First-principles data

With r2SCAN+rVV10, we obtain for LaMgSnBi (Pmmm) a Re(ε) at 633 nm of -6.0 and an ε2 at 633 nm of 9.7.
Calculations on monoclinic K3RbSn2Zn2 (No. 6) with DFT (r2SCAN) yield an energy above hull (E_hull) of 2 meV atom⁻¹, a cohesive energy of 1.84 eV per atom, a mass density of 3.25 g/cc and a heat of formation with spin-orbit effects included of -0.245 eV per atom.
With DFT (r2SCAN), we obtain for tetragonal FeGa2Ru4Sc (No. 123) (remark: metallic, and in good metals electrons carry most of the heat) a B/G ratio of 2.08, a speed of sound (longitudinal) of 5.97 km/s, a transverse speed of sound of 3.23 km/s, a Debye velocity of 3.61 km/s, a θD of 446 K and a minimum lattice thermal conductivity κ_min of 1.2 W/m-K.
With DFT (r2SCAN), we obtain for tetragonal Al4Ca2CuPt3 (No. 115) a reflectivity at 450 nm of 65 %, a reflectivity at 550 nm of 68 %, a reflectivity at 633 nm of 73 % and a reflectivity at 650 nm of 73 %.
With DFT (r2SCAN), we obtain for La2YAg5 (I4/mmm) a Re(ε) at 633 nm of -8.4 and an ε2 at 633 nm of 14.
Calculations on NiCuZn2 (Fm-3m) with DFT (r2SCAN) yield a reflection dip wavelength λ_dip of 540 nm and a reflectivity at the dip wavelength of 43 %.
With DFT (r2SCAN), we obtain for orthorhombic PtZn2 (No. 63) an elastic constant C11 of 201 GPa, an elastic constant C12 of 126 GPa, an elastic constant C13 of 148 GPa, an elastic constant C22 of 206 GPa, an elastic constant C23 of 119 GPa and an elastic constant C33 of 217 GPa.
Calculations on rhombohedral CaGa4Pd2Ru (No. 166) with DFT (r2SCAN) yield an avg. Bader charge (Ca) of 1.39 e, an avg. Bader charge (Ru) of -0.62 e, an avg. Bader charge (Pd) of -0.79 e and an avg. Bader charge (Ga) of 0.20 e.
Calculations on monoclinic S4SbU (No. 12) with r2SCAN+rVV10 yield a number of 3p electrons per sulfur atom in filled states of 4.4 and a sulfur 3p band centre (filled states only, valence band top at zero) of -2.40 eV.
Calculations on cubic AlCoPdSc (No. 216) with DFT (r2SCAN) yield an absorption cross section per unit volume of a small sphere in water from 400 to 700 nm of 20 μm²/μm³ and an absorption cross section per unit volume of a small sphere in water from 700 to 1350 nm of 5.6 μm²/μm³.
With DFT (r2SCAN), we obtain for cubic H6Sr2V (No. 225) a total magnetic moment per atom of 0.00 μB per atom.
Calculations on monoclinic PdPt6Ta2 (No. 12) with DFT (r2SCAN) yield an E_f of -0.62 eV per atom.
With DFT (r2SCAN), we obtain for tetragonal Cr4FeV5 (No. 123) a Curie temperature TC of 1430 K, a T_ord (mean field) of 2160 K, a Curie–Weiss temperature of -3770 K and an energy width of the spin-wave spectrum of 795 meV.
With DFT (r2SCAN), we obtain for rhombohedral Ag16MgSr2 (No. 160) a number of 4d electrons per silver atom in filled states of 9.9 and an occupied Ag 4d band center relative to the Fermi level of -4.89 eV.
With DFT (r2SCAN), we obtain for rhombohedral C2HfNb (No. 166) a plasma energy ħω_p of 5.84 eV, an rms Fermi velocity ⟨v_F²⟩^(1/2) of 7.10 ×10⁵ m/s, a λ × ρ0 of 10.6 ×10⁻¹⁶ Ω m², an ωp,min of 5.75 eV, an ωp,max of 6.02 eV and a product of resistivity and electron mean free path along the most favourable axis of 9.82 ×10⁻¹⁶ Ω m².
With DFT (r2SCAN), we obtain for tetragonal Ni5ScTi4 (No. 123) a modulus of rigidity of 48.2 GPa, a Young's modulus of 131 GPa, a Poisson's coefficient ν of 0.36, a mass density of 6.32 g/cc, a bulk modulus of 150 GPa and a universal anisotropic index of 0.30.
Calculations on ScAl3N4 (Cm) with r2SCAN with spin–orbit coupling yield a magnitude of the valence-band spin splitting of 3 meV and a conduction-band spin splitting of 0.00 meV.
With DFT (r2SCAN), we obtain for Sr3BO5 (I4/mcm) a plasma energy ħω_p of 1.37 eV, an rms Fermi velocity ⟨v_F²⟩^(1/2) of 1.45 ×10⁵ m/s, a λ × ρ0 of 42.2 ×10⁻¹⁶ Ω m², an ωp,min of 0.98 eV, an ωp,max of 1.52 eV and a product of resistivity and electron mean free path along the most favourable axis of 36.1 ×10⁻¹⁶ Ω m².
With DFT (r2SCAN), we obtain for hexagonal ordered Mg7Ga0.5Al0.5 (No. 187) an avg. Bader charge (Ga) of -2.64 e and an avg. Bader charge (Al) of -3.61 e.
With DFT (r2SCAN), we obtain for Co4Ni7Rh (P-1) a calculated band gap of 0.00 eV.
With r2SCAN+rVV10, we obtain for C13H14BrNO3S (P-1) an average volume per atom of 9.9 Å³ per atom.
Calculations on orthorhombic Al4CuPdSr2 (No. 38) with DFT (r2SCAN) yield a density of states at the Fermi level of 0.44 per eV per atom.
Calculations on orthorhombic Ca2CuP (No. 38) with DFT (r2SCAN) yield an absorption cross section per unit volume of a small sphere in water from 400 to 700 nm of 16 μm²/μm³ and an absorption cross section per unit volume of a small sphere in water from 700 to 1350 nm of 6.5 μm²/μm³.
Calculations on monoclinic Cl8CrRb3Tl3 (No. 12) with r2SCAN+U+rVV10 shifted to the HSE06 gap yield a long-wavelength limit of the optical refractive index n∞ of 1.70, a high-frequency dielectric constant of 2.87, a real part of the complex refractive index at 589 nm of 1.72, a long-wavelength birefringence of 0.037, a double refraction for 589 nm light of 0.040 and an Abbe number of 34.
Calculations on AgInCr4Se8 (F-43m) with DFT (r2SCAN) yield a total magnetic moment per atom of 0.86 μB per atom.
With DFT (r2SCAN), we obtain for ZrTiFe2 (Fm-3m) an average atomic basin volume of zirconium from Bader analysis of 14.1 Å3, an average atomic basin volume of titanium from Bader analysis of 11.1 Å3 and an average atomic basin volume of iron from Bader analysis of 17.8 Å3.
With DFT (r2SCAN), we obtain for orthorhombic Co3In9Sc2 (No. 63) a magnetisation μ0M of 0.013 T and a spin polarization P at the Fermi energy of -11 %.
With r2SCAN+rVV10, we obtain for orthorhombic BiSb4Sc5 (No. 71) an imaginary part of the interband dielectric function at 0.5 eV of 4.9, an imaginary part of the interband dielectric function at 0.75 eV of 4.9, an imaginary part of the interband dielectric function at 1 eV of 14, an imaginary part of the interband dielectric function at 1.25 eV of 17, an imaginary part of the interband dielectric function at 1.5 eV of 18 and an imaginary part of the interband dielectric function at 2 eV of 16.
With DFT (r2SCAN), we obtain for trigonal CoMnZn (No. 156) a plasma energy ħω_p of 5.97 eV, an rms Fermi velocity ⟨v_F²⟩^(1/2) of 5.07 ×10⁵ m/s, a λ × ρ0 of 10.1 ×10⁻¹⁶ Ω m², an ωp,min of 5.04 eV, an ωp,max of 6.38 eV and a product of resistivity and electron mean free path along the most favourable axis of 9.04 ×10⁻¹⁶ Ω m².
Calculations on monoclinic O9Os3Y (No. 11) with DFT (r2SCAN) yield a cohesive energy including spin-orbit coupling of 5.75 eV per atom.
Calculations on TaRuRhGe (I-4m2) with DFT (r2SCAN) yield a CIELAB lightness L* of 78, an a* (CIELAB colour) of 1, a colour coordinate b* of 0.00 and a CIELAB chroma C* of 1.
With DFT (r2SCAN), we obtain for tetragonal Fe2LaSi2 (No. 139) an E_f of -0.48 eV per atom.